Computed values

tetragonal La$_3$GaO(110) [P4/mmm, #123], 10.7 Å thick layer; rMS-RPBEl; DOS within ~0.2 eV of E$_F$ 0.909 states/eV per atom
tetragonal Fe$_7$Co [I4/mmm, #139]; HSE; DOS within ~0.2 eV of E$_F$ 0.418 states/eV per atom; spin polarisation of the electronic states near the Fermi level -53.24 %; maximum local spin moment 3.017 μ_B
tetragonal MoCuAl$_4$ [I4/mmm, #139], germanium replacing aluminum (GeAl), substitution level 1/16; BEEF-vdW; DOS within ~0.4 eV of E$_F$ 0.217 states/eV per atom
ilmenite-type CaSnO$_3$, gallium replacing tin (GaSn), Ga doping level: 12.5%; PBEsol+D3; net magnetic moment of the simulation cell (spin only) 0.999 μ_B; maximum local spin moment 0.111 μ_B